First-principles data

Formula	Case	Theory	Remark	Result
a shorted capacitor of tetragonal (P4mm) BaTiO3 (001) between Rh(001) electrodes	17 cation planes thick, ending in BaO, fcc Rh strained to fit the film, abrupt single-domain model, at the interface that the polarization points away from	r2SCAN+rVV10	not checked against measurements	areal density of contacts from the film's O to the electrode's Rh 6.4 per nm²; shortest length of contacts from the film's O to the electrode's Rh 2.08 Å; mean length of contacts from the film's O to the electrode's Rh 2.08 Å; areal density of contacts from the film's Ba to the electrode's Rh 31.8 per nm²; shortest length of contacts from the film's Ba to the electrode's Rh 2.78 Å; mean length of contacts from the film's Ba to the electrode's Rh 3.54 Å
RhAl(001)/PbTiO3(001)/RhAl(001) capacitor (P4mm film, Rh-terminated electrodes) under short-circuit boundary conditions	16 cation planes thick, ending in TiO2 below and PbO above, CsCl-type RhAl strained to fit the film, abrupt single-domain model, polarized away from the top interface, at the interface that the polarization points away from	r2SCAN+rVV10	not checked against measurements; the electrode is strained by up to 7.8%	areal density of contacts from the film's O to the electrode's Rh 6.6 per nm²; shortest length of contacts from the film's O to the electrode's Rh 2.01 Å; mean length of contacts from the film's O to the electrode's Rh 2.01 Å; areal density of contacts from the film's Pb to the electrode's Rh 6.6 per nm²; shortest length of contacts from the film's Pb to the electrode's Rh 2.63 Å; mean length of contacts from the film's Pb to the electrode's Rh 2.63 Å